compound, space group, case, theory, remark, result
Zn₆S₅Se, P3m1, "As-on-S substitution (site 5 of 5), substitution level 1/20", DFT-r2SCAN, "doubtful: the moment doesn't fit the electron count, so bands are partly filled on this k-mesh", net spin magnetisation per cell 0.778 Bohr magnetons; maximum site-projected spin moment 0.228 Bohr magnetons
GeSiO₄, I4₁md, "neutral Ge vacancy, 48-atom simulation cell", DFT-PBEsol, "doubtful: the moment doesn't fit the electron count, so bands are partly filled on this k-mesh", net spin magnetisation per cell 3.331 Bohr magnetons; maximum site-projected spin moment 0.414 Bohr magnetons
CdZnO₂, P3m1, "Co-on-Zn substitution, substitution level 1/9", DFT-PBE, -, net spin magnetisation per cell 3.074 Bohr magnetons; maximum site-projected spin moment 2.706 Bohr magnetons
3C-SiC, -, "neutral Li interstitial defect, 32-atom simulation cell", PBE0, doubtful, net spin magnetisation per cell 0.250 Bohr magnetons; maximum site-projected spin moment 0.003 Bohr magnetons
LiAlO₂, P3m1, "Co-on-Al substitution, substitution level 1/9", DFT-PBEsol, -, net spin magnetisation per cell 3.999 Bohr magnetons; maximum site-projected spin moment 2.662 Bohr magnetons
InGaN₂, I4̄2d, "Cd-on-Ga substitution, substitution level 1/8", DFT-r2SCAN, doubtful, net spin magnetisation per cell 0.408 Bohr magnetons; maximum site-projected spin moment 0.076 Bohr magnetons
cubic BaSnO₃, -, "neutral Sn vacancy, 40-atom simulation cell", PW91, "doubtful: the moment doesn't fit the electron count, so bands are partly filled on this k-mesh", net spin magnetisation per cell 3.338 Bohr magnetons; maximum site-projected spin moment 0.304 Bohr magnetons
ScInN₂, R3̄m, "C-on-N substitution (next to 6 In), 6.25% C substitution", AM05, doubtful, net spin magnetisation per cell 0.001 Bohr magnetons; maximum site-projected spin moment 0.001 Bohr magnetons
InAlB₄N₆, Cm, "Zn-on-B substitution (site 2 of 4), substitution level 1/12", DFT-PBEsol, doubtful, net spin magnetisation per cell 0.335 Bohr magnetons; maximum site-projected spin moment 0.070 Bohr magnetons
CdZnS2, R3m, "Cu substituting for Zn, 1 in 7", DFT-PBEsol, "doubtful: the moment doesn't fit the electron count, so bands are partly filled on this k-mesh", net spin magnetisation per cell 0.804 Bohr magnetons; maximum site-projected spin moment 0.238 Bohr magnetons
Zr₂GeSiO₈, I4̄, "neutral Zr vacancy (site 2 of 2), 24-atom simulation cell", WC, -, net spin magnetisation per cell 4 Bohr magnetons; maximum site-projected spin moment 0.727 Bohr magnetons
ScVS2Se2, P3m1, "N substituting for S (next to 3 V), 1 in 8", DFT-HSE06, -, net spin magnetisation per cell 4.639 Bohr magnetons; maximum site-projected spin moment 1.063 Bohr magnetons
SnSiGe₂, P3m1, "As-on-Ge substitution (site 1 of 6), substitution level 1/18", DFT-PBE, doubtful, net spin magnetisation per cell 0.250 Bohr magnetons; maximum site-projected spin moment 0.016 Bohr magnetons
MgZn₂S₃, R3m, "In-on-Zn substitution (site 3 of 4), substitution level 1/16", DFT-PBE, "doubtful: the moment doesn't fit the electron count, so bands are partly filled on this k-mesh", net spin magnetisation per cell 0.736 Bohr magnetons; maximum site-projected spin moment 0.130 Bohr magnetons
Ga₇FeSe₈, P3m1, close dopant pair, DFT-PBEsol, -, net spin magnetisation per cell 6.04 Bohr magnetons; maximum site-projected spin moment 2.531 Bohr magnetons
W3MoO12, Cm, "N substituting for O (site 6 of 7), 4.17% N", DFT-r2SCAN, -, net spin magnetisation per cell 1 Bohr magnetons